orthorhombic In4PtNiSr2 in Amm2, no. 38 by r²SCAN → colour CIELAB (L*) 77, colour CIELAB (a*) 0.00, colour CIELAB (b*) -2, colour CIELAB (C*) 2
tetragonal Zn4PdIr2 in I4/mmm, no. 139 by r²SCAN → plasma frequency 4.48 eV, rms Fermi velocity 8.23 ×10⁵ m/s, resistivity times mean free path 21.3 ×10⁻¹⁶ Ω m², lowest plasma frequency 3.57 eV, highest plasma frequency 4.87 eV, resistivity times mean free path along best axis 18.4 ×10⁻¹⁶ Ω m²
monoclinic TbPmTl2S4 in P2/m, no. 10 by r²SCAN+rVV10 → volume 27 Å³ per atom
orthorhombic Sr3B2N4 in Immm, no. 71 by r²SCAN → formation energy -1.2 eV per atom
tetragonal CuPt15Ni4 in P4/mmm, no. 123 by r²SCAN → states at the Fermi level per eV per atom of its element (Ni 3d) 1.86, states at the Fermi level per eV per atom of its element (Pt 5d) 0.98, states at the Fermi level per eV per atom of its element (Cu 3d) 0.28
Bi2CoPtO8 in Cmmm by r²SCAN+U → volume 12 Å³ per atom
orthorhombic Zr2MgO5 in Cmcm, no. 63 by HSE06 → calculated least direct gap 6.17 eV, calculated band gap with spin-orbit coupling 6.04 eV
hexagonal AgLiC2 in P-6m2, no. 187 by r²SCAN + spin-orbit coupling → valence spin splitting 0.00 meV, conduction spin splitting 0.00 meV